* Sr3Au8Ga3 (C2/m): DFT-r2SCAN density of states at the Fermi energy 0.39 per eV per atom
* Ra2PdH6 (Cmce): DFT-r2SCAN theoretical direct gap E_g,dir with spin-orbit coupling included 2.14 eV
* SrWO₄ (P2₁/c, No. 14): DFT-HSE06 theoretical min. direct gap 6.39 eV, theoretical band-gap energy (incl. SOC) 6.32 eV, theoretical direct gap E_g,dir with spin-orbit coupling included 6.37 eV
* CrPaSb₂O₈ (Cmmm, No. 65): DFT-HSE06 theoretical energy band gap 0.0 eV
* Sr8Ag3Au2 (Cmmm): DFT-r2SCAN ΔE_f -0.3 eV/atom
* Mn₂Cr(PO₄)₃ (C2/c, No. 15): r²SCAN+U m_h* (3° from a*) 2.0 m_0, hole eff. mass (3° from c) 3.7 m_0, hole effective mass along the b axis 4.2 m_0
* LiV(HPO4)2 (P21212): r²SCAN+U shifted to the HSE06 gap refractive index for 589 nm light polarised parallel to the a-axis 1.68, refractive index n_b at 589 nm 1.64, refractive index n in the crystallographic c direction at λ = 589 nm 1.75
* Nd₂HgO₄ (C2/m, No. 12): DFT-r2SCAN average volume of neodymium atoms by Bader partitioning 16.7 Å^3, average volume of mercury atoms by Bader partitioning 24.5 Å^3, average volume of oxygen atoms by Bader partitioning 14.8 Å^3
* Nd₃Ti₃O₈Se₂ (P2₁/m, No. 11): r²SCAN+U shifted to the HSE06 gap (remark: 4f levels left out) theoretical E_onset − E_g 0.12 eV, photon energy at which the direct absorption coefficient reaches 10 μm⁻¹ 3.85 eV, α at 589 nm (direct transitions only) 5.7 per μm, photovoltaic efficiency limit of a 0.5 μm film from direct optical transitions 24.1 %
* Ni₂Ru₃Ir₆ (P1̄, No. 2): DFT-r2SCAN DOS at E_F with SOC 1.03 per eV per atom, E_coh with spin-orbit coupling 5.97 eV/atom
* Ca₃AgAu (Pm, No. 6): DFT-r2SCAN ρλ figure of merit along the worst transport axis 31.6 ×10⁻¹⁶ Ω m²
* Zr₂Ti₃Ge₄ (P2₁/c, No. 14): DFT-r2SCAN elastic modulus c11 261 GPa, elastic modulus c12 85.1 GPa, elastic modulus c13 72.3 GPa, elastic modulus c22 266 GPa, elastic modulus c23 74.5 GPa, elastic modulus c33 282 GPa
* Rb2LiNp3O12 (R-3m): DFT-r2SCAN ab-plane hole mass 4.5 m_0, hole effective mass along c 3.7 m_0
* SrLa₂ (P3̄m1, No. 164): DFT-r2SCAN net spin moment 0.0 μB per atom
* SrAu5Zn (I-4m2): DFT-r2SCAN DOS at E_F with SOC 0.33 per eV per atom
* full-Heusler Co₂CrAl: DFT-r2SCAN absorption cross section per unit volume of a small sphere in water from 400 to 700 nm 5.8 μm²/μm³, absorption cross section per unit volume of a small sphere in water from 700 to 1350 nm 4.8 μm²/μm³